r²SCAN gives the (11-20) facet of Ti4AuAsN2 (P-6m2, no. 187) (7.7 Å slab) a surface energy of 1.8 J m-2.